Computed values

Formula & Space group & Method & Calculated VBM–CBM gap [eV] \\
\hline
Li$_5$Mn$_3$(PO$_4$)$_4$ & Pm, monoclinic & r2SCAN+U & 0.00 \\
PuCl2F & R3m & hybrid DFT (HSE06) & 3.38 \\
Ti$_3$Ga & Pm$\bar{3}$n, cubic & DFT (r2SCAN) & 0.00 \\
Cs2Ac2PuO6 & C2/m & DFT (r2SCAN) & 1.35 \\
Bi$_2$MnSnO$_6$ & R3, rhombohedral & hybrid DFT (HSE06) & 3.31 \\
Li$_3$Ce$_3$NpS$_8$ & R$\bar{3}$m, rhombohedral & hybrid DFT (HSE06) & 2.58 \\
Zn2NiMn3O8 & C2/m & r2SCAN+U & 0.21 \\
RbNa$_2$PdO$_2$ & Pnnm, orthorhombic & hybrid DFT (HSE06) & 1.82 \\